First-principles data

1. NaBaAgPbSe4 (I-4): DFT (r2SCAN) mass density 5.497 g/cm3, average nearest-neighbor distance 2.784 Å, cell parameter a 7.521 Å, unit-cell parameter c 8.452 Å, mean bond length between the Pb site and its 4 nearest neighbours 2.650 Å
2. CaCdF$_{2}$Cl$_{2}$ (P2/m): r2SCAN+D3(BJ) mass density 3.695 g/cm3, average nearest-neighbor distance 2.390 Å, cell parameter a 6.799 Å, lattice parameter b 3.882 Å, unit-cell parameter c 9.195 Å, lattice parameter β (conventional cell) 104.5 °